## h-BN in P63/mmc, Mg on B's site, at the measured lattice, charge 0, spin 1/2, about C1 symmetry, nucleus: B with 3 N at 1.41 to 1.47 Å, 3.97 Å from the atom with the most spin
r2SCAN on HSE06 geometries results
remark: in a test radical the isotropic part was over 25% off the all-electron value
isotropic ¹¹B hyperfine coupling a: 1.95 MHz
axial ¹¹B hyperfine coupling b (A∥ = a + 2b): 2.80 MHz